Simulation summary

DFT (r2SCAN) run on ordered SnS0.2Te0.8 (space group C2/m, monoclinic) finished: mean distance from the Sn site to its 6 nearest neighbours = 3.133 Å
DFT (r2SCAN) run on Mg2ZnSnO4 (space group C2/m, monoclinic) finished: mean distance from the Sn site to its 6 nearest neighbours = 2.468 Å
rVV10 run on Sn3TaTeSe7 (space group Pm) finished: mean distance from the Sn site to its 6 nearest neighbours = 2.850 Å
rev-vdW-DF2 run on In2SnSe3 (space group P21/m, monoclinic) finished: mean distance from the Sn site to its 6 nearest neighbours = 3.025 Å
DFT (r2SCAN) run on PbSnSeTe (space group P2/m, monoclinic) finished: mean distance from the Sn site to its 6 nearest neighbours = 3.114 Å
r2SCAN+rVV10 run on HfSnSeTe3 (space group Pm, monoclinic) finished: mean distance from the Sn site to its 6 nearest neighbours = 2.948 Å
rev-vdW-DF2 run on Sn2S3Se (space group C2/m) finished: mean distance from the Sn site to its 6 nearest neighbours = 2.630 Å
HSE06+D3 run on SnPtSSe3 (space group Cm, monoclinic) finished: mean distance from the Sn site to its 6 nearest neighbours = 2.640 Å